Simulation summary

HSE06-D3(BJ)//r²SCAN+rVV10 predicts that the ligand transfer F* + Al(CH3)3 → CH3* + AlF(CH3)2, which hands CH3 to a top Si atom (originally bonded to 3 N and 1 F) on β-phase Si<sub>3</sub>N<sub>4</sub>(0001) with surface densities of 6.0 nm⁻² for fluorine and 6.0 nm⁻² for NH (1.50 nm² cell) (remark: not checked against measurements) has an adsorption energy E<sub>ads</sub> prior to reaction, with negative values for exothermic adsorption of -0.76 eV, a reaction energy from the separated reactants to the separated products of -0.46 eV, a reaction energy from the separated reactants to the adsorbed products, before desorption of -1.02 eV and a reaction energy of the product desorption step of 0.56 eV.
r²SCAN+rVV10 gives the reaction Si2H6(g) → Si2H5* + H* (dissociative adsorption) at the two atoms of one dimer (bare Si and bare Si) on clean Si<sub>0.5</sub>Ge<sub>0.5</sub>(001)-(2×1) with a<sub>in</sub>-plane = a_Si (ε = −2.0%) (2.36 nm² cell) (remark: not checked against measurements; one random arrangement of the alloy) an E<sub>ads</sub> of the unreacted molecule (negative = bound) of -0.60 eV and a ΔE<sub>rxn</sub> from the separated reactants to the product of -2.55 eV.
RPBE//r²SCAN+rVV10 predicts that the reaction O-SiMe3* + O → O-SiMe2(CH2)* + OH (hydrogen abstraction by a radical; following O-H* + SiMe3(NMe2) → O-SiMe3* + HNMe2; the grafted Si is bonded to one O of the surface) on α-cristobalite SiO<sub>2</sub>(101) with 4.9 single Si-OH groups per nm² (1.63 nm² cell) (remark: not checked against measurements) has an E<sub>ads</sub> of the unreacted molecule (negative = bound) of -0.02 eV, a reaction energy from separated reactants to separated products of -0.17 eV, a ΔE<sub>rxn</sub> from the separated reactants to the separated products, at the most favourable site found of -0.22 eV, a reaction energy from separated reactants to adsorbed products, before desorption of -0.19 eV and an E<sub>des</sub> (product) of 0.02 eV.
r²SCAN+rVV10 predicts that the etch step (*Si)2(*SiH)Si(OH) + HF(g) → (*Si)(*SiH)SiF(OH) + *SiH (HF breaking the Si-Si back bond) on half-OH, half-H terminated Si(100)-(2×1) surface (one of each per dimer, every OH on the same side of the row) (1.18 nm² cell) (remark: not checked against measurements) has an adsorption energy E<sub>ads</sub> prior to reaction, with negative values for exothermic adsorption of -0.73 eV, a ΔE from the separated reactants to the product of -0.90 eV and an energy of reaction at the most stable site found, referenced to the separated reactants of -0.99 eV.
ωB97M-V//r²SCAN+rVV10 predicts that the reaction O-Hf(NEt2)3* + H2O → O-Hf(NEt2)2(OH)* + HNEt2 (co-reactant's ligand exchange; following O-H* + Hf(NEt2)4 → O-Hf(NEt2)3* + HNEt2; the grafted Hf is bonded to two O of the surface) on hydroxylated monoclinic HfO2(-111), with 2.3 terminal OH and 2.3 bridging OH per nm² (1.31 nm² cell) (remark: not checked against measurements) has an E<sub>ads</sub> of the unreacted molecule (negative = bound) of -1.31 eV, a reaction energy from separated reactants to separated products of -1.08 eV and a reaction energy from separated reactants to adsorbed products, before desorption of -0.37 eV.
HSE06-D3(BJ)//r²SCAN+rVV10 predicts that the reaction SiH2(g) + CH3* → CH2(SiH3)* (insertion in a surface bond) at a surface C atom on 4H-SiC(000-1) with all other sites capped by H (a neighbouring C bears H, 0.98 nm² cell) (remark: not checked against measurements; a structure isn't fully relaxed) has an E<sub>ads</sub> of the unreacted molecule (negative = bound) of -0.60 eV and a ΔE<sub>rxn</sub> from the separated reactants to the product of -2.48 eV.
rev-vdW-DF2//r²SCAN+rVV10 predicts that the reaction GeH2(g) + H* → GeH3* (insertion in a surface bond) at a surface Ge atom on H-terminated Ge(110) (1.36 nm² cell) (remark: not checked against measurements) has an E<sub>ads</sub> of the unreacted molecule (negative = bound) of -0.92 eV and a ΔE<sub>rxn</sub> from the separated reactants to the product of -2.06 eV.
RPBE//r²SCAN+rVV10 predicts that the reaction O-H* + MoO2Cl2 → O-MoO2Cl* + HCl (first ligand exchange) on AlN(10-10), with one OH on each top Al and one H on each top N (0.93 nm² cell) (remark: not checked against measurements) has an E<sub>ads</sub> of the unreacted molecule (negative = bound) of 0.04 eV, a reaction energy from separated reactants to separated products of 0.31 eV, a ΔE<sub>rxn</sub> from the separated reactants to the separated products, at the most favourable site found of 0.22 eV, a reaction energy from separated reactants to adsorbed products, before desorption of 0.48 eV and an E<sub>des</sub> (product) of -0.17 eV.